rev-vdW-DF2//r2SCAN+rVV10 run on slab of GaN(101̄0) with one NH₂ adsorbed at each top-layer Ga site and one H at each top-layer N site, etch step *NH + HCl(g) → Cl (on 1 Ga) + *NH-H (HCl splitting its H-Cl bond), simulation cell of 0.99 nm² (remark: not checked against measurements; a barrierless path may exist; a higher saddle may lie on the way; the saddle covers only a later part of the step; the saddle covers only part of the step) finished: reverse barrier = 0.20 eV
HISS run on Si dangling bond with threefold C back-bonding near the nitrided SiO₂/4H-SiC interfaces on the polar c-plane faces, 0.7 Å into the 4H-SiC from interface 1, the Si face, (0001), of 4H-SiC against nitrided SiO2, total charge 0, reaction: Si• + HF → Si-F + H (remark: one path at one site in one model; the products have a lower arrangement; not checked against measurements) finished: reverse barrier = 1.19 eV
ωB97M-V//r2SCAN+rVV10 run on bare anatase TiO₂(101) surface, etch step *TiCl + HCl(g) → *TiCl-Cl + H (on 1 O) (HCl splitting its H-Cl bond; once the site has reacted with 1 HCl), surface area of 1.16 nm² per cell (remark: not checked against measurements; a higher saddle may lie on the way; other bonds change too; the product isn't quite the equation's; the saddle covers only a later part of the step; the saddle covers only part of the step) finished: reverse barrier = 0.62 eV
ωB97M-V//r2SCAN+rVV10 with a CCSD(T) cluster correction run on α-quartz SiO2(0001) with 9.7 F per nm², etch step (*O)2SiF2 + ClF3(g) → (*O)SiF3 + *OClF2 (ClF3 breaking the Si-O back bond), surface area of 1.44 nm² per cell (remark: r2SCAN+rVV10 missed its lab check on barriers; a lower path may exist; other bonds change too) finished: reverse barrier = 0.71 eV
ωB97M-V//r2SCAN+rVV10 with a CCSD(T) cluster correction run on β-Si₃N₄(0001) surface with 6.0 NH₂ and 6.0 NH groups per nm², etch step (*N)2SiF2 + NH3(g) → (*N)SiF2(NH2) + *NH (NH3 breaking the Si-N back bond; once the site has reacted with 1 HF; the site also has a dative bond to *NH2), surface area of 1.50 nm² per cell (remark: r2SCAN+rVV10 missed its lab check on barriers; other bonds change too) finished: reverse barrier = 1.79 eV
LC-ωPBE run on SiO₂/Si(110) interface, Si dangling bond (backed by three Si, a centre of the Pb family) near the interface, 0.7 Å into the Si from interface 2, total charge 0, reaction: Si• + H2O → Si-OH + H (remark: one path at one site in one model; the bonds that change differ from those named; the released atom ends up bonded, not free; the products have a lower arrangement; not checked against measurements) finished: reverse barrier = 0.57 eV
HISS run on ordinary Si-Si bond close to the interface of SiO₂ with Si₀.₇₅Ge₀.₂₅(001) coherently strained to Si, 1.6 Å into the Si0.75Ge0.25 from interface 1, total charge +1, reaction: Si-H-Si → Si-Si + H on a nearby anion (remark: one path at one site in one model; the products have a lower arrangement; not checked against measurements) finished: reverse barrier = 1.12 eV, reaction energy (final less initial state) = 0.61 eV
HISS run on V_O defect in the interface region of a-SiO₂ on a-InGaZnO₄, interface model 2, 0.4 Å into the amorphous SiO2 from interface 1, total charge +1, reaction: H in the O vacancy → the vacancy + H on a nearby anion (remark: one path at one site in one model; an end point may not be fully relaxed; may include a change elsewhere in the stack; more than one step, with one saddle converged; the products have a lower arrangement; not checked against measurements) finished: reverse barrier = 0.27 eV